| formula | case | method | remark | ΔE$_{B}$(Zr 3d5/2) relative to the substrate line [eV] | initial-state component of the Zr 3d5/2 binding energy shift with respect to the substrate line [eV] | final-state contribution to the Zr 3d5/2 core-level shift relative to the substrate peak [eV] |
|---|---|---|---|---|---|---|
| hydroxylated monoclinic ZrO$_{2}$ ($\bar{1}$11) facet with 4.5 μ-OH groups per nm² | surface Zr atom (bonded to 6 O, and to Cl of the adsorbate; 1.5 Å below the adsorbate-free surface's top heavy atom; one of 2 alike) beside intact adsorbed SiHCl3, adsorbate coverage of 0.75 per nm² | r²SCAN ΔSCF on r²SCAN+rVV10 geometries | its lab check passed, but had no case like this; at best metastable, as a reacted form is lower; a bond of the surface opens; less sure for a transition metal in a compound | 0.18 | 0.14 | 0.04 |